Calculated properties

Crystal  Symmetry  System  Method  Remark  Result  observed
K3Cu3As2  R-3m  -3% biaxial strain in the (0001) plane  GLLB-SC  doubtful  harmonic mean of the directional hole effective masses 1.131 mₑ  -
Y3In4AlN8  C222  +3% uniaxial strain along [100]  HSE06@PBE  -  calculated band-gap energy 1.8 eV  -
CoNiTe2  P-3m1  -  PBE  -  average volume per atom 18 A^3/atom  -
TiTaCN  P4/mmm  -  MACE-MPA-0 (machine-learned potential)  -  average volume per atom 10 A^3/atom  -
Zn2AsI  P-6m2  at 0.5 GPa  revPBE  without LO-TO splitting  highest Γ-point phonon frequency 203 cm-1  -
GeZrN2  P4/mmm  -  PET-OMat-S (machine-learned potential)  -  B_0 179 GPa  -
Mn  Fmmm  at 5 GPa  PBE  -  largest Mn–ligand distance in the first coordination shell 2.826 Å; change in cell volume -2.523 %  -
anatase-type ZrO2  I41/amd  -0.5% uniaxial strain along [001]  PBEsol  -  lattice constant a 4.007 Å; cell length c 10.61 Å; density ρ 4.804 g/cm³; ⟨d_NN⟩ 2.068 Å; distance from oxygen to the closest atom in its first coordination shell 2.068 Å; largest O–ligand distance in the first coordination shell 2.142 Å  unstrained ZrO2 (phase not stated): density 5.9 g/cm³ (ceramic, given as specific gravity)
TaSiC2  P3m1  +2.25% uniaxial strain along [0001], other dimensions held  PBE  -  ⟨d_NN⟩ 1.986 Å; distance from silicon to the closest atom in its first coordination shell 1.932 Å; largest Si–ligand distance in the first coordination shell 2.015 Å  -
BaHgO2  R-3m  -  PBEsol  -  B_0 52 GPa  -
Zr4Al3C6  P63/mmc  +3% uniaxial strain along [0001]  MACE-MPA-0 (machine-learned potential)  -  average volume per atom 13 A^3/atom  -
Hf2NbVO8  Cmm2  -3% uniaxial strain along [100], other dimensions held  PBEsol  doubtful  density of states N(E) averaged over approximately E_F ± 0.4 eV 0.313 states/eV per atom; spin polarization ratio near the Fermi energy 93.76 %  -